We ran r²SCAN on the calcium yttrium sulfide CaY2S3 in P-3m1 and found that its transparency bandwidth above the lowest plasmon energy is 1.23 eV, its width of the energy window where the principal components of Re ε differ in sign is 0.68 eV, its CIELAB chroma is 51, its CIELAB lightness is 81, its CIE a* is -1 and its CIELAB yellow-blue coordinate b* is 51.
When Zn4AlO5 in I-4 is calculated with r²SCAN, the transparency bandwidth above the lowest plasmon energy is 3.31 eV, the width of the energy window where the principal components of Re ε differ in sign is 0.00 eV, the CIELAB chroma is 65, the CIELAB lightness is 30, the CIE a* is 58 and the CIELAB yellow-blue coordinate b* is 29.
We ran r²SCAN on the lithium titanium oxide LiTi2O4 in Imm2 and found that its transparency bandwidth above the lowest plasmon energy is 0.72 eV, its width of the energy window where the principal components of Re ε differ in sign is 1.71 eV, its CIELAB chroma is 31, its CIELAB lightness is 46, its CIE a* is 30 and its CIELAB yellow-blue coordinate b* is 9.
We ran r²SCAN on Sn2PSe in R-3m and found that its transparency bandwidth above the lowest plasmon energy is 0.08 eV, its width of the energy window where the principal components of Re ε differ in sign is 0.00 eV, its CIELAB chroma is 5, its CIELAB lightness is 86, its CIE a* is -5 and its CIELAB yellow-blue coordinate b* is 1.
We ran r²SCAN on the indium gallium vanadium oxide InGaVO4 in R3m and found that its transparency bandwidth above the lowest plasmon energy is 0.61 eV, its width of the energy window where the principal components of Re ε differ in sign is 0.00 eV, its CIELAB chroma is 47, its CIELAB lightness is 59, its CIE a* is -2 and its CIELAB yellow-blue coordinate b* is 47.
We ran r²SCAN on the calcium nickel hydride CaNiH3 in Pm-3m and found that its transparency bandwidth above the lowest plasmon energy is 0.10 eV, its width of the energy window where the principal components of Re ε differ in sign is 0.00 eV, its CIELAB chroma is 19, its CIELAB lightness is 45, its CIE a* is 12 and its CIELAB yellow-blue coordinate b* is -15.
We ran r²SCAN+rVV10 on Ba2SnSbO6 in P4/mmm and found that its transparency bandwidth above the lowest plasmon energy is 0.15 eV, its width of the energy window where the principal components of Re ε differ in sign is 0.00 eV, its CIELAB chroma is 24, its CIELAB lightness is 40, its CIE a* is 14 and its CIELAB yellow-blue coordinate b* is 19.
When SrAg6Al4Ge2O12 in Cm is calculated with r²SCAN, the transparency bandwidth above the lowest plasmon energy is 1.12 eV, the width of the energy window where the principal components of Re ε differ in sign is 1.71 eV, the CIELAB chroma is 35, the CIELAB lightness is 50, the CIE a* is 32 and the CIELAB yellow-blue coordinate b* is 14.
We ran r²SCAN on the calcium scandium selenide CaSc2Se3 in P-3m1 and found that its transparency bandwidth above the lowest plasmon energy is 0.00 eV, its width of the energy window where the principal components of Re ε differ in sign is 0.59 eV, its CIELAB chroma is 38, its CIELAB lightness is 54, its CIE a* is 22 and its CIELAB yellow-blue coordinate b* is 31.
We ran r²SCAN on Li2Ti3O6 in I41/amd and found that its transparency bandwidth above the lowest plasmon energy is 1.65 eV, its width of the energy window where the principal components of Re ε differ in sign is 0.88 eV, its CIELAB chroma is 19, its CIELAB lightness is 49, its CIE a* is 14 and its CIELAB yellow-blue coordinate b* is 12.
When Th6AsS4 in C2/m is calculated with r²SCAN, the transparency bandwidth above the lowest plasmon energy is 0.00 eV, the width of the energy window where the principal components of Re ε differ in sign is 0.00 eV, the CIELAB chroma is 16, the CIELAB lightness is 82, the CIE a* is 1 and the CIELAB yellow-blue coordinate b* is 16.
We ran r²SCAN on the niobium tungsten sulfide NbWS4 in P-6m2 and found that its transparency bandwidth above the lowest plasmon energy is 0.12 eV, its width of the energy window where the principal components of Re ε differ in sign is 0.28 eV, its CIELAB chroma is 8, its CIELAB lightness is 63, its CIE a* is 2 and its CIELAB yellow-blue coordinate b* is -8.
We ran r²SCAN on Mo2C8O2NCl4 in Cmmm and found that its transparency bandwidth above the lowest plasmon energy is 0.43 eV, its width of the energy window where the principal components of Re ε differ in sign is 2.02 eV, its CIELAB chroma is 22, its CIELAB lightness is 60, its CIE a* is 10 and its CIELAB yellow-blue coordinate b* is 20.
When the barium niobium tungsten oxide Ba3Nb3W2O15 in P4/m is calculated with r²SCAN, the transparency bandwidth above the lowest plasmon energy is 1.84 eV, the width of the energy window where the principal components of Re ε differ in sign is 0.00 eV, the CIELAB chroma is 32, the CIELAB lightness is 21, the CIE a* is 21 and the CIELAB yellow-blue coordinate b* is -25.
When CuC5O2N2H3Br in Pmc21 is calculated with r²SCAN, the transparency bandwidth above the lowest plasmon energy is 1.96 eV, the width of the energy window where the principal components of Re ε differ in sign is 0.66 eV, the CIELAB chroma is 3, the CIELAB lightness is 40, the CIE a* is 1 and the CIELAB yellow-blue coordinate b* is 3.
When Ge4Mo3N9 in P-6m2 is calculated with r²SCAN, the transparency bandwidth above the lowest plasmon energy is 0.28 eV, the width of the energy window where the principal components of Re ε differ in sign is 0.39 eV, the CIELAB chroma is 5, the CIELAB lightness is 60, the CIE a* is -3 and the CIELAB yellow-blue coordinate b* is -4.
We ran r²SCAN on the barium strontium vanadium oxide BaSrV2O6 in P63/mmc and found that its transparency bandwidth above the lowest plasmon energy is 0.00 eV, its width of the energy window where the principal components of Re ε differ in sign is 0.00 eV, its CIELAB chroma is 15, its CIELAB lightness is 42, its CIE a* is -3 and its CIELAB yellow-blue coordinate b* is -14.
We ran r²SCAN on Cd2B9N9 in P-6 and found that its transparency bandwidth above the lowest plasmon energy is 0.00 eV, its width of the energy window where the principal components of Re ε differ in sign is 0.56 eV, its CIELAB chroma is 22, its CIELAB lightness is 64, its CIE a* is -12 and its CIELAB yellow-blue coordinate b* is 19.
When the yttrium zinc oxide Y2ZnO2 in I4/mmm is calculated with r²SCAN, the transparency bandwidth above the lowest plasmon energy is 0.35 eV, the width of the energy window where the principal components of Re ε differ in sign is 0.90 eV, the CIELAB chroma is 11, the CIELAB lightness is 70, the CIE a* is 11 and the CIELAB yellow-blue coordinate b* is -3.
We ran r²SCAN on Mg2SiB6 in P6/mmm and found that its transparency bandwidth above the lowest plasmon energy is 0.00 eV, its width of the energy window where the principal components of Re ε differ in sign is 0.19 eV, its CIELAB chroma is 3, its CIELAB lightness is 77, its CIE a* is -2 and its CIELAB yellow-blue coordinate b* is -2.
We ran r²SCAN on the potassium tungsten oxide KWO3 in Pm-3m and found that its transparency bandwidth above the lowest plasmon energy is 1.66 eV, its width of the energy window where the principal components of Re ε differ in sign is 0.00 eV, its CIELAB chroma is 113, its CIELAB lightness is 88, its CIE a* is -6 and its CIELAB yellow-blue coordinate b* is 113.
When Li12MgZn12In4Ge16 in I-43m is calculated with r²SCAN, the transparency bandwidth above the lowest plasmon energy is 0.00 eV, the width of the energy window where the principal components of Re ε differ in sign is 0.00 eV, the CIELAB chroma is 44, the CIELAB lightness is 68, the CIE a* is 32 and the CIELAB yellow-blue coordinate b* is 30.
We ran r²SCAN+rVV10 on Sc2Ti5Ge2N10 in P2/m and found that its transparency bandwidth above the lowest plasmon energy is 0.00 eV, its width of the energy window where the principal components of Re ε differ in sign is 0.00 eV, its CIELAB chroma is 11, its CIELAB lightness is 47, its CIE a* is -4 and its CIELAB yellow-blue coordinate b* is -10.
When In2O2F in Ibca is calculated with r²SCAN+rVV10, the transparency bandwidth above the lowest plasmon energy is 2.67 eV, the width of the energy window where the principal components of Re ε differ in sign is 0.00 eV, the CIELAB chroma is 85, the CIELAB lightness is 63, the CIE a* is 31 and the CIELAB yellow-blue coordinate b* is 79.
When CaSc4Se4I2 in P-3m1 is calculated with r²SCAN+rVV10, the transparency bandwidth above the lowest plasmon energy is 0.00 eV, the width of the energy window where the principal components of Re ε differ in sign is 0.75 eV, the CIELAB chroma is 37, the CIELAB lightness is 55, the CIE a* is 17 and the CIELAB yellow-blue coordinate b* is 33.
We ran r²SCAN+rVV10 on simple cubic barium bismuth oxide and found that its transparency bandwidth above the lowest plasmon energy is 1.02 eV, its width of the energy window where the principal components of Re ε differ in sign is 0.00 eV, its CIELAB chroma is 28, its CIELAB lightness is 23, its CIE a* is 0.00 and its CIELAB yellow-blue coordinate b* is -28.
When Li3MgHf8Zr4N16 in I4/mmm is calculated with r²SCAN, the transparency bandwidth above the lowest plasmon energy is 0.42 eV, the width of the energy window where the principal components of Re ε differ in sign is 0.00 eV, the CIELAB chroma is 23, the CIELAB lightness is 35, the CIE a* is 14 and the CIELAB yellow-blue coordinate b* is -18.
We ran r²SCAN on the barium gallium nitride BaGaN in P4/nmm and found that its transparency bandwidth above the lowest plasmon energy is 0.13 eV, its width of the energy window where the principal components of Re ε differ in sign is 0.10 eV, its CIELAB chroma is 7, its CIELAB lightness is 56, its CIE a* is 3 and its CIELAB yellow-blue coordinate b* is -7.
When the calcium neodymium telluride CaNd3Te4 in R-3m is calculated with r²SCAN, the transparency bandwidth above the lowest plasmon energy is 0.00 eV, the width of the energy window where the principal components of Re ε differ in sign is 0.20 eV, the CIELAB chroma is 27, the CIELAB lightness is 37, the CIE a* is 20 and the CIELAB yellow-blue coordinate b* is -18.
We ran r²SCAN+rVV10 on Li15Mg9Pd11AgSn12 in P3m1 and found that its transparency bandwidth above the lowest plasmon energy is 0.00 eV, its CIELAB chroma is 42, its CIELAB lightness is 54, its CIE a* is 37, its CIELAB yellow-blue coordinate b* is -20 and its lowest principal plasma energy is 4.58 eV.
When the zinc scandium titanium nitride ZnSc8Ti9N18 in R3m is calculated with r²SCAN, the transparency bandwidth above the lowest plasmon energy is 0.00 eV, the width of the energy window where the principal components of Re ε differ in sign is 0.00 eV, the CIELAB chroma is 7, the CIELAB lightness is 51, the CIE a* is -4 and the CIELAB yellow-blue coordinate b* is -6.
When the strontium lanthanum carbide SrLaC4 in P2/c is calculated with r²SCAN, the transparency bandwidth above the lowest plasmon energy is 0.44 eV, the width of the energy window where the principal components of Re ε differ in sign is 0.00 eV, the CIELAB chroma is 35, the CIELAB lightness is 34, the CIE a* is 35 and the CIELAB yellow-blue coordinate b* is -2.